First-principles data

Formula; Space group; Case; Method; Remark; Result
Ru at the Rh(111)/Ti(0001) coincidence interface; -; one impurity atom per 1.00 nm², near-coincidence match of 16:13 surface cells, in-plane rotation 13.9°, misfit accommodated by straining the titanium 1.6% and 1.6%; PBEsol; "the same calculation in r2SCAN missed its lab check; an idealized interface, with no sites tried inside the Ti; a lower structure may exist; the conductor would break within itself first"; effect of solute on work of separation, per solute atom, Rice-Wang (positive = cohesion-enhancing, negative = embrittling), Rh-side fracture surface carrying the solute -0.20 eV
Cl-terminated (-111) surface of monoclinic HfO2 with 9.2 Cl atoms per nm²; -; reaction Hf* + 4 Cl* + 2 PF3(g) → Hf vacancy + HfCl4(PF3)2(g) at a top Hf atom (originally bonded to 4 O and 3 Cl), 1.31 nm² surface cell; ωB97M-V//r²SCAN+rVV10; "not checked against measurements; includes the strain of a crowded layer; may include a rearrangement of the surface"; overall reaction energy, normalised to the number of atoms removed 1.37 eV
(110) surface of germanium with one F atop every top-layer Ge atom; -; "etch step (*Ge)GeF3 + H(g) → *Ge• + GeHF3(g) (H• breaking the last Ge-Ge back bond; once the site has reacted with 2 F2), 1.36 nm² surface cell"; RPBE//r²SCAN+rVV10; "r2SCAN+rVV10 missed its lab check on barriers; a barrierless path may exist; other bonds change too; semilocal DFT tends to lower or remove radicals' barriers"; "reverse barrier from the adsorbed products 3.44 eV; maximum energy climb along the path through desorption, from any state to a later one 0.52 eV"
NTa; P-62m; Ti in an interstitial position (Ti_i); r2SCAN; "not checked against measurements; may not be converged with the cell's size"; dissolution energy of Ti, referenced to bulk Ti 8.33 eV
SiF3–OSi(OH)3 + H3O⁺(aq) (Si–O acid hydrolysis, SiO2 cluster model); -; 6 extra explicit H2O, [etchant] = 1 M, associative pathway; ωB97M-V/SMD//B3LYP-D4; "this method missed its lab check; probably too high, as the hydronium must stay beside the bond"; "reactant-complex free energy at 25 °C, referenced to the free reactants 19.8 kJ mol⁻¹; Gibbs free energy of the first intermediate (adduct) relative to the separated reactants at 25 °C 19.4 kJ mol⁻¹; G(TS2) − G(separated reactants) for H transfer at 25 °C 45.1 kJ mol⁻¹; G(INT2, adduct) − G(separated reactants) at 25 °C 40.7 kJ mol⁻¹; G(TS3, Si-O breaking) − ΣG(isolated reactants) at 25 °C 43.2 kJ mol⁻¹; ΔG of the product complex vs. separated reactants (25 °C) 35.0 kJ mol⁻¹"
a single Cu adatom at a B step (with a triangular microfacet) of Ni(111); -; -; RPBE; the same calculation in r2SCAN+rVV10 missed its lab check on barriers; "diffusion barrier for hops on the terrace above the step 0.066 eV; E_d for hopping along the lower side of the step edge 0.319 eV; step-descent barrier by hopping, from the upper step edge 0.506 eV; ΔE_ES for the hopping mechanism, E_TS(descent) − E_TS(terrace) 0.444 eV; step-descent barrier by exchange, from the upper step edge 0.406 eV; saddle-point energy for step descent by exchange relative to the terrace-diffusion saddle point 0.344 eV"
MoP; P-6m2; diffusion of interstitial Si; optB86b-vdW on r²SCAN geometries; not checked against measurements; "migration energy along [001] 0.86 eV; E_m (3D) 1.23 eV; formation energy of the highest transition state for Si migration, referenced to bulk Si 5.61 eV"
hydroxylated hexagonal La2O3(0001), with 10.0 OH per nm²; -; "Al atom (in AlCl2; bonded to 2 Cl, and to 2 O of the surface) of the adsorbed product of the step O-H* + AlCl3 → O-AlCl2* + HCl, coverage 0.83 per nm²"; HSE06 ΔSCF on r²SCAN+rVV10 geometries; "its lab check passed, but had no case like this; one of several forms of this termination; the surface is metastable, as it has a lower form; its calibration, in a metal, may not carry over; the product may have lower forms; a little less sure, as it converged slowly"; E_B(Al 2p3/2) (adsorbate-free surface E_vac = 0, calibrated to one experimental line) 77.81 eV
reaction Ir(C2H4)2(acac)* → Ir(CH3C(O)CC(CH3)O)(C2H4)2* + H* on Ir(111) precovered with 7.4 O per nm²; -; 1.61 nm² cell, acac: acetylacetonate; r²SCAN+rVV10//rev-vdW-DF2; "the same calculation in rev-vdW-DF2 missed its lab check on clean surfaces' barriers; it binds differently on the clean surface"; TS energy shift, covered minus clean surface, gas-referenced 1.57 eV
a-In-Zn-O (cation ratio In:Zn = 1:2); -; "In atom (bonded to 6 O; 2.80 Å from the defect) at interstitial H (charge +1; as a hydroxyl; nearest metals Zn at 2.4 Å, Zn at 2.4 Å, Zn at 2.5 Å, Zn at 2.6 Å and In at 2.8 Å)"; r2SCAN; "not checked against measurements; a learned potential made the glass; without the cell's charged background, about 0.2 eV higher per unit of positive charge; with the core hole its sign may differ"; "ΔE_B(In 1s, initial state) with respect to the pristine-film In average 0.27 eV; In 1s binding energy shift in the initial-state approximation, relative to the same atom without the defect 0.25 eV"
zinc blende SZn; -; P substitutional on Zn (PZn); DD-RSH-CAM; -; emission bandwidth at 300 K for hole capture by a center of charge 0 0.57 eV
tetragonal HfO2:Y,V (P42/nmc, 3.12% Y and 3.12% V relative to all cations); -; 0 GPa, Hf30YVO64 quasirandom supercell, single configuration; r²SCAN+rVV10; the tetragonal cell is distorted, and is tetragonal only on average; "ECN(Y) 7.7; mean Y bond length 2.311 Å; ECN(Hf) 6.5; mean Hf bond length 2.129 Å; ECN(V) 4.0; mean V bond length 1.733 Å"